Computed values

Crystal	Case	Method	Remark	Result
amorphous SiO2 between Mo(110) electrodes with 1.8 more O per nm²	O atom (bonded to 2 Si at 1.62 Å and 1 La at 2.91 Å; bonded to the added La; 3.8 Å into the amorphous SiO2 from the electrode's outer plane) at La on Mo's site (1.6 Å into the amorphous SiO2 from the electrode's outer plane) in a stack	PBEsol ΔSCF on r2SCAN geometries	atoms' shifts narrowly missed their lab check; one small model of the interface; the stack has a lower, rebuilt form; includes a wider rearrangement of the stack; atoms move off their sites	ΔE_B(O 1s) relative to the same atom in the defect-free system 0.60 eV; initial-state component of the O 1s CLS vs. the same atom in the defect-free cell 0.93 eV; final-state term of ΔE_B(O 1s) relative to the same atom in the defect-free model -0.33 eV
SiO2 on Si(110)	O atom (bonded to 2 Si at 1.60 to 1.72 Å with an angle of 138°; 3.4 Å from the defect's centre; 0.1 Å into the amorphous SiO2 from the interface) at interstitial H (charge -1; 2.6 Å into the Si from the interface) in a stack	HSE06 ΔSCF	atoms' shifts narrowly missed their lab check; one small model of the interface	core-level shift (CLS) of O 1s from its mean binding energy inside the pristine (defect-free) amorphous SiO2 -2.33 eV
amorphous InGaZnO_x (In/Ga/Zn molar ratio 1/3/6)	O atom (of a hydroxyl; neighbours Zn at 1.99 Å (which has 4 O), Zn at 2.01 Å (4 O), Zn at 2.04 Å (4 O); H at 0.971 Å; 0.97 Å from the defect) at interstitial H (charge +1; as a hydroxyl; nearest metals Zn at 2.5 Å, Zn at 2.5 Å, Zn at 2.6 Å, Ga at 3.1 Å and In at 3.6 Å)	LAK ΔSCF on r2SCAN geometries	a learned potential made the glass; includes a lasting rearrangement of the glass; without the cell's charged background, about 0.2 eV higher per unit of positive charge	O 1s core-level binding energy shift relative to the O average in the defect-free film 2.16 eV
non-crystalline In-Zn oxide of metal composition In:Zn = 1:2	O atom (neighbours Zn at 1.88 Å (which has 4 O), In at 2.10 Å (5 O), In at 2.13 Å (5 O)), defect-free, quenched sample 4	r2SCAN ΔSCF	not checked against measurements; a learned potential made the glass	O 1s core-level binding energy shift relative to the O average in the defect-free film 0.08 eV
non-crystalline Ga-Zn oxide of metal composition Ga:Zn = 5:1	O atom (neighbours Ga at 1.80 Å (which has 4 O), Ga at 1.82 Å (5 O), Zn at 2.09 Å (5 O); 3.04 Å from the defect) at an O vacancy (charge +2; the missing O was bonded to 3 Ga; nearest metals Ga at 2.6 Å, Ga at 2.7 Å, Ga at 2.8 Å, Ga at 3.0 Å and Ga at 3.4 Å)	HSE06 ΔSCF on r2SCAN geometries	not checked against measurements; a learned potential made the glass; without the cell's charged background, about 0.2 eV higher per unit of positive charge	O 1s core-level binding energy shift relative to the O average in the defect-free film -0.54 eV
hydroxylated monoclinic HfO2(001), with 7.6 bridging OH per nm²	O atom (in C7H12HfNO; bonded to H and Hf, and to Hf of the surface) of the adsorbed product of the step O-Hf(C5H5)(NMe2)2* + H2O → O-Hf(C5H5)(NMe2)(OH)* + HNMe2 (earlier: HfCp(NMe2)3 binds at O-H and loses NMe2 as HNMe2), coverage 0.95 per nm²	r2SCAN ΔSCF on r2SCAN+rVV10 geometries	not checked against measurements; the product may have lower forms	XPS chemical shift of O 1s vs. O bonded to 2 H in H2O(g) -3.07 eV; ΔBE_initial(O 1s) vs. O bonded to 2 H in H2O(g) 0.25 eV; screening contribution to the O 1s binding energy shift with respect to O bound to 2 H atoms in gaseous H2O -3.32 eV
amorphous In-Ga-Zn oxide (In:Ga:Zn = 2:1:3)	O atom (neighbours Zn at 1.88 Å (which has 4 O), Zn at 1.91 Å (4 O), Zn at 1.93 Å (4 O); 2.98 Å from the defect) at an O vacancy (charge 0; the missing O was bonded to 2 In, 1 Ga and 1 Zn; nearest metals In at 2.3 Å, In at 2.4 Å, Zn at 2.5 Å, Ga at 3.0 Å and Zn at 3.2 Å)	HSE06 ΔSCF on r2SCAN geometries	not checked against measurements; a learned potential made the glass	O 1s core-level binding energy shift relative to the O average in the defect-free film -0.75 eV
hexagonal La2O3 with a bare (0001) surface	surface O atom (bonded to 4 La; 0.6 Å below the adsorbate-free surface's top heavy atom) beside intact adsorbed pyridine, coverage 0.83 per nm²	PBEsol ΔSCF on r2SCAN+rVV10 geometries	its lab check passed, but had no case like this; the substrate's O line converged slowly; a little less sure, as it converged slowly	ΔBE(O 1s) vs. the substrate peak -0.16 eV
non-crystalline In-Zn oxide of metal composition In:Zn = 2:1	O atom (of a hydroxyl; neighbours Zn at 2.00 Å (which has 4 O), Zn at 2.08 Å (5 O), In at 2.30 Å (6 O); H at 0.976 Å; 0.98 Å from the defect) at interstitial H (charge -1; as a hydroxyl; nearest metals Zn at 2.4 Å, Zn at 2.5 Å, In at 2.7 Å, In at 2.8 Å and In at 3.0 Å)	HSE06 ΔSCF on r2SCAN geometries	a learned potential made the glass; metals trap two of the electrons, and in HSE06 such forms are almost never as stable as charge +1; includes a lasting rearrangement of the glass; without the cell's charged background, about 0.2 eV higher per unit of positive charge	O 1s core-level binding energy shift relative to the O average in the defect-free film 1.13 eV
amorphous Al2O3/monolayer WSe2 stack	O atom (bonded to 1 H at 0.97 Å and 2 Al at 1.78 to 2.04 Å; 0.0 Å from the defect's centre; 1.7 Å into the amorphous Al2O3 from the interface) at an O dangling bond (backed by one Al) (charge -1; 1.7 Å into the amorphous Al2O3 from the interface) in a stack	PBEsol ΔSCF on HSE06+D3(BJ) geometries	atoms' shifts narrowly missed their lab check; one small model of the interface; includes a wider rearrangement of the stack; a bond of the stack has broken; the defect has rebonded away from its first site	core-level shift (CLS) of O 1s from its mean binding energy inside the pristine (defect-free) amorphous Al2O3 -0.02 eV; O 1s initial-state shift with respect to the average binding energy in the interior of the amorphous Al2O3 without the defect -0.18 eV; ΔBE(O 1s), final-state component, w.r.t. avg. BE inside defect-free a-Al2O3 0.16 eV
amorphous InGaZnO4 with 6.9 OH groups/nm²	O atom (in ClHInO; bonded to H and In, and to Ga of the surface; donating an H bond to O) of the adsorbed product of the step O-InCl2* + H2O → O-InCl(OH)* + HCl (earlier: InCl3 monomer binds at O-H and loses Cl as HCl), coverage 0.86 per nm²	HSE06 ΔSCF on r2SCAN+rVV10 geometries	not checked against measurements; one small patch, and a learned potential made the glass; the surface is metastable, as it has a lower form; the product may have lower forms	XPS chemical shift of O 1s vs. O bonded to 2 H in H2O(g) -4.09 eV
β-Ga2O3 (010) surface without adsorbates	O atom (bonded to C, and to Ga of the surface) of intact adsorbed acetylacetone (enol), coverage 0.73 per nm²	r2SCAN ΔSCF on r2SCAN+rVV10 geometries	not checked against measurements; the surface is metastable, as it has a lower form; at best metastable, as a reacted form is lower; a bond of the surface opens	O 1s binding energy shift relative to O bonded to C in gas-phase acetylacetone 0.55 eV; initial-state part of the O 1s shift (relative to O bonded to C in gaseous Hacac) 1.69 eV; O 1s CLS, final-state (screening) term, relative to O bonded to C in gaseous Hacac -1.14 eV